Within rev-vdW-DF2, monoclinic Ti3WS7Te (space group #6) is found to have a formation energy of -1.1 eV/atom.
Within DFT (LDA), cubic Ag4HF3 (space group #221) (remark: doubtful: it includes the strain energy of another functional's geometry) is found to have a formation energy of -0.6 eV/atom.
Within DFT (PBEsol), tetragonal ordered ScRh2Ga0.5Al0.5 (space group #123) is found to have a formation energy of -1.0 eV/atom.
Within TM, hexagonal NbCaB4 (space group #191) is found to have a formation energy of -0.6 eV/atom.
Rh4PdSi2 (space group R-3m) was studied in RPA@r²SCAN, where its formation energy equals -0.4 eV/atom.
monoclinic GaIn3NSb3 (space group #6) was studied in hybrid DFT (HSE06) (remark: doubtful: it includes the strain energy of another functional's geometry), where its formation energy equals 0.0 eV/atom.
tetragonal WP (space group #109) was studied in RPA@r²SCAN, where its formation energy equals -0.4 eV/atom.
orthorhombic Nb3C4 (space group #71) was studied in hybrid DFT (HSE06), where its formation energy equals 0.3 eV/atom.
Within r²SCAN+D3(BJ)-ATM, trigonal Cd3N2 (space group #164) is found to have a formation energy of 0.5 eV/atom. When Cd3N2 (Sc2O3 type, Ia-3) is measured, the formation enthalpy is 38.6 kcal/mol (298 K).
monoclinic MnHgSSe (space group #8) was studied in SevenNet-l3i5 (machine-learned potential), where its formation energy equals -0.3 eV/atom.
Cd3SnSi2O8 (space group C2/m) was studied in DFT (PBEsol), where its formation energy equals -1.7 eV/atom.
Within DFT (r2SCAN), monoclinic Au2PtLa (space group #15) is found to have a formation energy of -0.9 eV/atom.
Within rSCAN, cubic CdCuAgY (space group #216) is found to have a formation energy of -0.2 eV/atom.
Within DFT (LDA), trigonal Sb3GaN4 (space group #156) (remark: doubtful: it relaxed to a cell whose proportions differ from the given one's by over 8%) is found to have a formation energy of 0.3 eV/atom.
Cu3AgCd2Si2O4Te4 (space group C2) was studied in r²SCAN+D4 (remark: doubtful: it includes the strain energy of another functional's geometry), where its formation energy equals -0.8 eV/atom.
Within RPA@r²SCAN, hexagonal Ga3Nb4 (space group #191) (remark: doubtful: it includes the strain energy of another functional's geometry) is found to have a formation energy of -0.3 eV/atom.
orthorhombic SbAlPAs (space group #25) was studied in DFT (PBEsol), where its formation energy equals 0.0 eV/atom.
Within OFR2, monoclinic Sc6SiTe4S (space group #12) is found to have a formation energy of -1.3 eV/atom.
Within DFT (r2SCAN), hexagonal NiFeSi (space group #194) (remark: doubtful) is found to have a formation energy of -0.3 eV/atom.
Within hybrid DFT (HSE06), RuRhCo4 (space group C2/m) (remark: doubtful: it includes the strain energy of another functional's geometry) is found to have a formation energy of 0.2 eV/atom.
orthorhombic BiSnAu6 (space group #25) was studied in PET-MAD-S 1.6 (machine-learned potential) (remark: doubtful: it relaxed to a cell whose proportions differ from the given one's by over 8%), where its formation energy equals 0.0 eV/atom.
Within RPA@r²SCAN, RhPd (space group I41/amd) is found to have a formation energy of 0.1 eV/atom.
Within DFT (PBEsol), trigonal Hg2PbSe2Te (space group #156) is found to have a formation energy of -0.2 eV/atom.
hexagonal PbAuY (space group #194) was studied in r²SCAN+rVV10, where its formation energy equals -0.6 eV/atom.